We ran DFT (PBEsol) on random substitution of nickel by molybdenum in orthorhombic NiSi (Pnma) (12% of Ni sites, equivalent to 6.2 per 100 total lattice sites) (remark: a cell changed shape, which a film might not allow) and found that its shortest distance from Mo to the nearest Mo is 2.51 Å, its shortest distance from Mo to the nearest Ni is 2.61 Å, its shortest distance from Mo to the nearest Si is 2.35 Å, its shortest distance from Ni to the nearest Ni is 2.50 Å, its shortest distance from Ni to the nearest Si is 2.20 Å and its shortest distance from Si to the nearest Si is 2.41 Å.

We ran DFT (PBEsol) on random substitution of scandium by molybdenum in cubic Al3Sc (Pm-3m) (48% of Sc sites, equivalent to 12.0 per 100 total lattice sites) and found that its shortest distance from Mo to the nearest Mo is 3.55 Å, its shortest distance from Mo to the nearest Sc is 3.71 Å, its shortest distance from Mo to the nearest Al is 2.57 Å, its shortest distance from Sc to the nearest Sc is 3.90 Å, its shortest distance from Sc to the nearest Al is 2.76 Å and its shortest distance from Al to the nearest Al is 2.63 Å.